DFT results

r2SCAN, averaged at 300 K predicts that As₄Ba₂Mn₂Th (space group R3̄m) has a mean hole effective mass mh* of 0.70 m_e.

DFT (r2SCAN) predicts that CaCdPI (space group P63mc) has an E_f of -1.08 eV atom⁻¹.

DFT (r2SCAN) gives BNdNi₄ (space group P6/mmm) a mass per unit volume of 8.57 g/cm³, a decomposition energy ΔEd (compound minus competing phases) of -16 meV/atom and an electronic density of states at the Fermi level N(EF) of 0.38 per eV per atom.

r2SCAN, for one domain at 0 K predicts that LaBO₃ (lanthanum borate) (space group R3m) has a magnitude of d33 along [001] of 15.2 pC/N.